Simulation summary

| crystal | space group | system | method | remark | result |
|---|---|---|---|---|---|
| Ir | Fm-3m | Br trapped at a vacancy, Br next to 12 Ir | PBEsol on rescaled r2SCAN geometries | not checked against measurements; the small cell strains the interstitial, raising its energy | interstitial Br–vacancy binding energy without zero-point correction (positive = attractive) 8.52 eV; energy released when the vacancy captures an interstitial Br atom (positive if exothermic, with r²SCAN zero-point correction) 8.57 eV |
| ruthenium metal | P6_3/mmc, no. 194 | Br trapped at a vacancy, Br in 12-fold Ru coordination | DFT-r2SCAN | not checked against measurements; the small cell strains the interstitial, raising its energy | interstitial Br–vacancy binding energy without zero-point correction (positive = attractive) 8.22 eV; interstitial Br–vacancy binding energy including zero-point energy (positive = attractive) 8.26 eV |